With a mean-field microkinetic model on RPBE//rev-vdW-DF2 (worse than guessing on published processes), we obtain for thermal ALD of RuSi on Ru/Si-terminated CsCl-type RuSi(110) from Ru(dmbd)(CO)3, then SiH2Cl2 (doses: 10 Pa for 2 s then 100 Pa for 10 s, with 5 s purges, dmbd: 2,3-dimethylbutadiene) (remark: this model missed its lab check; growth from the precursor alone may be false; the model has no sink for the precursor's carbon, so any that stays limits growth; some by-products' volatility is assumed; no growth of RuSi; that may be false, as this functional puts deposition too far uphill) a net Ru atom uptake per ALD cycle at 100 °C of 0.00 atoms/nm², a net Si atom uptake per ALD cycle at 100 °C of 0.00 atoms/nm², a net Ru atom uptake per ALD cycle at 200 °C of 0.00 atoms/nm², a net Si atom uptake per ALD cycle at 200 °C of 0.00 atoms/nm², a net Ru atom uptake per ALD cycle at 300 °C of 0.00 atoms/nm² and a net Si atom uptake per ALD cycle at 300 °C of 0.00 atoms/nm².
Calculations on thermal ALD of Ru on Ru(10-11) from RuO4, then HCOOH (doses: 10 Pa for 2 s then 100 Pa for 10 s, with 5 s purges) with a mean-field microkinetic model on RPBE//rev-vdW-DF2 (worse than guessing on published processes) (remark: this model missed its lab check; etching; that may be false, as this functional puts deposition too far uphill; etching may be this functional's error) yield a net Ru atom uptake per ALD cycle at 300 °C of -0.23 atoms/nm² and a net Ru atom uptake per ALD cycle at 400 °C of -47 atoms/nm².